CsAg3Se2 (C2/m) was studied in r2SCAN+rVV10 shifted to the HSE06 gap, where its calculated onset above band gap equals 0.09 eV, its onset of direct absorption at 10 per μm equals 2.19 eV, its direct absorption at 589 nm equals 7.8 per μm and its efficiency of an ideal solar cell 0.5 μm thick by direct absorption equals 28.2 %. cadmium pyroborate (P-1, No. 2) was studied in r2SCAN shifted to the HSE06 gap, where its onset of direct absorption at 1 per μm equals 4.99 eV, its calculated onset above band gap equals 0.63 eV, its onset of direct absorption at 10 per μm equals 6.31 eV, its direct absorption at 589 nm equals 0.00 per μm and its efficiency of an ideal solar cell 0.5 μm thick by direct absorption equals 0.0 %. BaAg2SiTe2Se2 (C2) was studied in r2SCAN+rVV10, where its elastic constant (C46) equals -4.0 GPa. Within DFT-r2SCAN, PdRh2Sn4 (C2/m, No. 12) is found to have a field gradient Vzz (Rh) of 4.77 ×10²¹ V/m², a field gradient's asymmetry (Rh) of 0.51, a field gradient Vzz (Pd) of -7.13 ×10²¹ V/m², a field gradient's asymmetry (Pd) of 0.59, a quadrupole coupling size (Pd) of 114 MHz and a highest NQR line (Pd) of 32.2 MHz. Within DFT-r2SCAN, Ca2GaPd2 (Immm, No. 71) is found to have an interband ε2 (0.5 eV) of 92, an interband ε2 (0.75 eV) of 44, an interband ε2 (1 eV) of 24, an interband ε2 (1.25 eV) of 19, an interband ε2 (1.5 eV) of 11 and an interband ε2 (2 eV) of 8.3. Within r2SCAN + SOC, ClCsO2 (Cmcm, No. 63) is found to have a valence spin splitting of 0.00 meV, a valence spin splitting coefficient α of 0.00 eV Å, a conduction spin splitting of 0.00 meV and a conduction spin splitting coefficient α of 0.00 eV Å. ClF5Np2 (Immm, No. 71) was studied in DFT-r2SCAN, where its calculated least direct gap equals 1.98 eV and its calculated band gap with spin-orbit coupling equals 1.77 eV. Within DFT-r2SCAN, Ni5RhSc6 (Cmmm, No. 65) is found to have a mean Bader basin volume (Sc) of 10.7 Å³, a mean Bader basin volume (Ni) of 20.2 Å³ and a mean Bader basin volume (Rh) of 24.2 Å³. Within r2SCAN+rVV10, Br8Ga2Zn (C2/m, No. 12) is found to have an electron density of states mass of 0.87 m_e, an effective density of conduction states at 300 K of 2e+19 per cm³, a distance to the next conduction band of 0.41 eV, a hole mass of 2.2 m_e, a hole density of states mass of 4.5 m_e and an effective density of valence states at 300 K of 2.4e+20 per cm³. Within r2SCAN + SOC, cesium zinc trifluoride (P63/mmc, No. 194) is found to have a valence spin splitting of 0.00 meV, a valence spin splitting coefficient α of 0.00 eV Å, a conduction spin splitting of 0.00 meV and a conduction spin splitting coefficient α of 0.00 eV Å. Within DFT-r2SCAN, Ca2MgIr3Si4 (P-4m2) is found to have a plasma frequency of 4.32 eV, a rms Fermi velocity of 4.91 ×10⁵ m/s, a resistivity times mean free path of 14.0 ×10⁻¹⁶ Ω m², a lowest plasma frequency of 2.97 eV, a highest plasma frequency of 4.85 eV and a resistivity times mean free path along best axis of 11.1 ×10⁻¹⁶ Ω m². Within r2SCAN+rVV10, MgNp2Rb2Se6 (C2/m, No. 12) is found to have a quadrupole coupling size (Mg) of 0.855 MHz and a highest NQR line (Mg) of 0.252 MHz.